fluorinated monoclinic ZrO2(-111) surface at a F coverage of 18.0 nm⁻², reaction Zr(hfac)4* → Zr vacancy + Zr(hfac)4(g) at a top Zr atom (originally bonded to 6 F; already out on the surface, 6.4 Å from its lattice site), in a rebuilt form of the surface, 1.33 nm² cell by ωB97M-V//r2SCAN+rVV10 (remark: not checked against measurements; crowded by its periodic images; the last uptake includes an O atom's return to its site; the surface has many rebuilt forms, and lower ones may exist; the surface is metastable, as it has a lower form) => energy change on desorption of the etch product 2.79 eV